DFT results

r2SCAN gives Ta2RuPt (No. 123) a formation energy of -0.51 eV per atom.
r2SCAN predicts that Ag4Au4In3 (No. 71) has a mean interband ε2 from 800 to 2500 nm of 40.
r2SCAN gives Ru-99 Mossbauer data on ScTa2Ru3 (No. 123) a mean isomer shift against Ru metal of -0.05 mm/s.
r2SCAN+rVV10 predicts that C10H14Cd2Cl4CuN4O8 (No. 2) has an elastic constant (C11) of 42.7 GPa, an elastic constant (C12) of 21.9 GPa, an elastic constant (C13) of 22.2 GPa, an elastic constant (C22) of 32.0 GPa, an elastic constant (C23) of 18.5 GPa and an elastic constant (C33) of 28.3 GPa.
r2SCAN+U predicts that Ba2CaCuNi2F14 (No. 9) has an electron density of states mass of 10 m_e, an effective density of conduction states at 300 K of 8.1e+20 per cm³, a distance to the next conduction band of its spin of 0.00 eV, a distance to the conduction bottom of the other spin of 1.70 eV, a hole mass of 18 m_e and a hole density of states mass of 9.1 m_e.
r2SCAN predicts that ReGa3 (No. 136) has a resistivity times mean free path along worst axis of 32.1 ×10⁻¹⁶ Ω m².
r2SCAN + SOC predicts that Rb2CaBrCl3 (No. 71) has a valence spin splitting of 0.00 meV, a valence spin splitting coefficient α of 0.00 eV Å, a conduction spin splitting of 0.00 meV and a conduction spin splitting coefficient α of 0.00 eV Å.
r2SCAN gives ordered V2W0.5Mo2.5 (No. 123) a resistivity times mean free path along worst axis of 9.37 ×10⁻¹⁶ Ω m².
r2SCAN predicts that NbFe4Cu (F-43m) has a nearest neighbours (Fe–Fe) of 2.38 Å, a nearest neighbours (Fe–Cu) of 2.79 Å and a nearest neighbours (Nb–Fe) of 2.79 Å.
r2SCAN+U shifted to the HSE06 gap predicts that Sr4CoHfO8 (No. 65) has a refractive index at long wavelengths of 2.11, an electronic permittivity of 4.44, a refractive index at 589 nm of 2.22, a birefringence at long wavelengths of 0.071, a birefringence at 589 nm of 0.100 and a Abbe number of 11.
r2SCAN predicts that V12InAl3 (Pmmm) has a resistivity times mean free path along worst axis of 25.4 ×10⁻¹⁶ Ω m².
r2SCAN+U predicts that Cr2Ge2O7 (C2/m) has a gap slope with pressure of 9.4 meV/GPa, a calculated gap slope with log volume of -1.63 eV, a calculated least direct gap slope with log volume of -1.79 eV, a log moment slope with log volume of 0.19 and a hydrostatic bulk modulus of 174 GPa.
r2SCAN gives Pa2ScB6C3 (No. 191) a magnetic moment of 0.03 μB per atom.
r2SCAN+U predicts that Cu3Mg3(AsO4)4 (No. 14) has a mean Bader basin volume (Cu) of 10.2 Å³, a mean Bader basin volume (Mg) of 5.0 Å³, a mean Bader basin volume (As) of 7.6 Å³ and a mean Bader basin volume (O) of 14.8 Å³.
r2SCAN+rVV10 predicts that TlCuSbSe3 (P21/m) has a mean interband ε2 from 800 to 2500 nm of 9.7.
r2SCAN+U shifted to the HSE06 gap predicts that Fe17InO24 (No. 44) has a calculated onset above band gap of 0.45 eV, an onset of direct absorption at 10 per μm of 1.55 eV, a direct absorption at 589 nm of 1.9 per μm and an efficiency of an ideal solar cell 0.5 μm thick by direct absorption of 20.3 %.
r2SCAN predicts that Co2CrGe Heusler alloy has a shear modulus of 98.7 GPa, a Young's modulus of 258 GPa, a Poisson ratio of 0.31, a density of 8.75 g/cm³, a hydrostatic bulk modulus of 222 GPa and a universal anisotropy index of 1.7.
r2SCAN+rVV10 predicts that RbBiCu2Cl6 (R-3) has a hole mass (in the ab plane) of 14 m_e.
r2SCAN shifted to the HSE06 gap + SOC gives AtI (No. 63) a refractive index at 589 nm (along a) of 2.21, a refractive index at 589 nm (along b) of 4.80 and a refractive index at 589 nm (along c) of 6.64.
r2SCAN gives MgGaCrS4 (No. 74) a mean Bader charge (Mg) of 1.67 e, a mean Bader charge (Ga) of 1.41 e, a mean Bader charge (Cr) of 1.44 e and a mean Bader charge (S) of -1.13 e.
r2SCAN+U predicts that BaNiPdO4 (No. 74) has an electron effective mass of 3.20 electron masses.
r2SCAN predicts that La5CoZn2 (No. 55) has a mean Bader basin volume (La) of 28.0 Å³, a mean Bader basin volume (Co) of 27.3 Å³ and a mean Bader basin volume (Zn) of 31.5 Å³.
r2SCAN predicts that Y3BC3 (Cmcm) has a states at the Fermi level of 0.092 per eV per atom.
HSE06 gives ordered Rb0.25Na0.75O2 (No. 139) a sizes of the largest moments within atomic spheres (O) of 0.32 μB.
HSE06 gives ZnBe3Se4 (No. 215) a calculated least direct gap of 3.56 eV, a calculated band gap with spin-orbit coupling of 3.41 eV and a calculated least direct gap with spin-orbit coupling of 3.41 eV.
r2SCAN gives CaBi2TeO8 (No. 65) a plasma frequency of 2.02 eV, a rms Fermi velocity of 4.13 ×10⁵ m/s, a resistivity times mean free path of 51.1 ×10⁻¹⁶ Ω m², a lowest plasma frequency of 0.90 eV, a highest plasma frequency of 2.57 eV and a resistivity times mean free path along best axis of 31.5 ×10⁻¹⁶ Ω m².
r2SCAN predicts that Ca4YAg5 (No. 123) has a mean Bader basin volume (Ca) of 15.2 Å³, a mean Bader basin volume (Y) of 17.0 Å³ and a mean Bader basin volume (Ag) of 34.0 Å³.
r2SCAN gives Ag2ScAsSe4 (No. 74) a shear modulus of 26.1 GPa, a Young's modulus of 69.7 GPa, a Poisson ratio of 0.34, a density of 6.23 g/cm³, a hydrostatic bulk modulus of 70.8 GPa and a universal anisotropy index of 0.07.
r2SCAN predicts that SrRh6Sn3Si (No. 187) has an electrons per atom (filled shells, Rh 4d) of 8.5, a band centre from the Fermi level (filled shells, Rh 4d) of -2.33 eV, an electrons per atom (filled shells, Sn 5s) of 1.4, a band centre from the Fermi level (filled shells, Sn 5s) of -7.86 eV, an electrons per atom (filled shells, Sn 5p) of 2.7 and a band centre from the Fermi level (filled shells, Sn 5p) of -3.31 eV.
r2SCAN gives NbPt6Cu (P4/mmm) a permittivity at 633 nm (ε1) of 8.9 and a permittivity at 633 nm (ε2) of 48.
HSE06 predicts that SrMgFe(PO4)2 (No. 2) has a sizes of the largest moments within atomic spheres (Fe) of 3.40 μB.
r2SCAN predicts that Ca2WO5 (No. 14) has a calculated least direct gap of 3.22 eV and a calculated band gap with spin-orbit coupling of 3.16 eV.